Computed values

Q: What does HSE06 give for the monoclinic C3 Mg2(010) surface in No. 12 (14.0 Å film)?
A: The ionization potential (IP) is 4.57 eV.

Task: estimate the HSE06 result for the orthorhombic As4 Ga3 In2 P1(100) surface in No. 44 (8.2 Å film).
Answer: ionization potential (IP) 5.40 eV

Task: estimate the r2SCAN result for the tetragonal As2 Ba1 Mg2(100) surface in No. 139 (17.2 Å film).
Answer: ionization potential (IP) 3.97 eV

Q: What does PBEsol+D3 give for the tetragonal Cd1 Se1 Te2 Zn2(100) surface in No. 119 (6.4 Å film)?
A: The ionization potential (IP) is 5.18 eV.

Q: What does r2SCAN give for the monoclinic Ba1 Cd2 K2 Te4(010) surface in No. 12 (4.6 Å film)?
A: The ionization potential (IP) is 4.71 eV.

Task: estimate the r2SCAN result for the monoclinic Bi1 F1 O3 S1(110) surface in No. 11 (7.6 Å film).
Answer: ionization potential (IP) 6.45 eV

Task: estimate the PBEsol result for the trigonal Ca2 Sr1 Te3(11$\bar{2}$0) surface in No. 164 (13.6 Å film).
Answer: ionization potential (IP) 4.28 eV

Q: What does LDA give for a two-dimensional structure of monoclinic Br6 Ca2 Hg1 in No. 12 (1 layer)?
A: The ionization potential (IP) is 7.51 eV.

Task: estimate the PBEsol result for the (11-20) surface of OsTlO3 in R-3 (8.2 Å film).
Answer: ionization potential (IP) 4.32 eV

Q: What does HSE06 give for the (100) surface of Na4OI2 in I4/mmm (11.6 Å film)?
A: The ionization potential (IP) is 5.28 eV.

Task: estimate the HSE06 result for a sheet of Pt3NiO8.
Answer: ionization potential (IP) 8.58 eV

Task: estimate the LDA result for the orthorhombic Al1 Bi1 O3(001) surface in No. 54 (4.9 Å film).
Answer: ionization potential (IP) 5.14 eV